gas-phase dissociative electron attachment e⁻ + InMe2(NMe2) → InMe2⁻ + NMe2
functional: r2SCAN-D4//ωB97X-D3(BJ)
remark: not checked against measurements
thermochemical threshold energy at 0 K: 1.26 eV

elementary step RuCl2(CO)3* + * → RuCl2(CO)2* + CO* on Ru(0001)
functional: rev-vdW-DF2
remark: it probably has a faster way to split; further bonds break past the saddle
Ru-C distance in the transition state (breaking bond): 3.13 Å
magnitude of the transition state's imaginary frequency (rigid slab): 44 cm-1
net Bader charge on the adsorbate in the transition state: -1.13 e
zero-point correction to the forward barrier: -0.01 eV